First-principles data

With DFT-r2SCAN, we obtain for TaNbW₂Mo₈ in P1̄, No. 2 a lowest q = 0 optical phonon frequency ν_opt (minus sign if imaginary) of 125.6 1/cm.

Calculations on CsNaCdO₂ in C2/m, No. 12 with rev-vdW-DF2 (remark: doubtful: it includes the strain energy of another functional's geometry) yield an E_f of -1.29 eV/atom.

With RPA@PBEsol, we obtain for Mn₂FeGa in P4/mmm, No. 123 (remark: doubtful: it includes the strain energy of another functional's geometry) an E_f of -0.06 eV/atom.

With BLYP, we obtain for Mg7S3Te4 in Imm2 (remark: doubtful: it includes the strain energy of another functional's geometry) an E_f of -1.26 eV/atom.

Calculations on V4MoC4 in I4/m with DFT-r2SCAN yield an E_f of -0.57 eV/atom.

Calculations on AgCo₄Sn in F4̄3m, No. 216 with MACE-MPA-0 (machine-learned potential) yield an atomic volume of 13.6 A^3/atom.

Calculations on CuIn₂PSe₂ in I4̄m2, No. 119 (at p = 8 GPa) with BLYP+SOC yield a lowest q = 0 optical phonon frequency ν_opt (minus sign if imaginary) of 40.19 1/cm.

With DFT-r2SCAN, we obtain for PtCuAl in P3̄m1, No. 164 an E_f of -0.68 eV/atom.

Calculations on BiSeBr in P63mc (+2.25% biaxial strain in the (0001) plane) with RS-DDH+SOC yield a theoretical electronic band gap of 1.15 eV. In the lab, unstrained BiSeBr (Pnma) shows an optical gap of 1.54 eV (light polarised E perpendicular to c).

Calculations on KLi₂F₃ in I4/mmm, No. 139 with DFT-PBEsol yield an atomic volume of 11.5 A^3/atom.

With DFT-r2SCAN, we obtain for Ca₂BN₂Cl in R3̄m, No. 166 an electron effective mass of 0.45 mₑ.

Calculations on ScRhPt₂ in P4/mmm, No. 123 (ε_[100] = -2%, uniaxial) with DFT-r2SCAN yield a lowest q = 0 optical phonon frequency ν_opt (minus sign if imaginary) of 117.3 1/cm.